{"formula": "LiPdH", "sg": "P4/mmm", "xc": "phonons alone in PBEsol, at 300 K", "electron mean free path at 300 K [nm]": 30.1}